First-principles data

Task: estimate the r2SCAN result for BaMgS2 [Pmmn].
Answer: volume 25.5 Å³ per atom

Task: estimate the PBEsol result for Cd7STe6 [R3m].
Answer: computed maximum gap around the Fermi energy 0.333 eV and computed occupied-unoccupied gap 0.333 eV

Task: estimate the PBEsol result for MnNiGe [Cmcm].
Answer: unit-cell parameter a 4.008 Å, lattice constant b 6.940 Å, c-axis lattice parameter 5.162 Å, density 8.615 g/cc, average nearest-neighbor distance ⟨dNN⟩ 2.403 Å and average distance from Ni to its 11 nearest neighbors 2.545 Å

Task: estimate the HSE06 result for Cd4MgZnS6 [P1].
Answer: formation energy per atom -0.90 eV per atom

Task: estimate the HSE06 result for Mg substituting for Sr in tetragonal SrHfO3 [I4/mcm] (1 in 6) (remark: doubtful: the cell's symmetry or starting geometry may have kept it from a lower structure).
Answer: substitution energy E_sub 2.90 eV

Q: What does PBEsol give for a Co-on-Cu substitution (Co_Cu) (site 1 of 2) in PtNiCu2 [I-4m2] (Co doping level: 6.25%)?
A: The spin polarization near the Fermi level is -21.31 % and the highest spin magnetic moment among all atomic sites is 1.777 Bohr magnetons.

Q: What does r2SCAN+D3(BJ) give for NpOI [P4/nmm]?
A: The total magnetic moment per atom is 1.33 μ_B/atom.

Q: What does PBEsol give for Al2Ti2GeO9 [C2/m]?
A: The formation energy per atom is -2.61 eV per atom.

Task: estimate the PBEsol result for the neutral Rb self-interstitial (Rb_i) in RbGeO6I [P312] (periodic cell with 27 atoms).
Answer: computed maximum gap around the Fermi energy 2.372 eV and computed occupied-unoccupied gap 0.000 eV

Task: estimate the PBEsol result for Au3Ag2In2 [C2/m].
Answer: min. internuclear distance 2.868 Å

Task: estimate the r2SCAN result for a neutral missing Ga atom (v_Ga) (site 1 of 7) in Ga7AlN5P3 [Pm] (periodic cell with 32 atoms).
Answer: average outward breathing displacement of the defect's nearest neighbours 0.224 Å and maximum change in position of a host atom 0.517 Å

Task: estimate the r2SCAN result for Ca5RhPd4 [P4/mmm].
Answer: volume 21.0 Å³ per atom